Simulation summary

* GaN, Sc–Li complex (Sc_Ga–Li_Ga), charge -1, spin 1/2, about C1 symmetry, nucleus: Sc with 4 N at 1.99 to 2.11 Å, part of the defect, 4.65 Å from the atom with the most spin: HSE06 (remark: transition-metal guests' couplings missed their lab check) smallest-magnitude principal value of the ⁴⁵Sc hyperfine tensor -0.17 MHz, middle-magnitude principal ⁴⁵Sc HFCC 0.32 MHz, scandium-45 principal hyperfine parameter of greatest magnitude 1.95 MHz, core-polarization contribution to the ⁴⁵Sc isotropic hyperfine coupling constant -0.21 MHz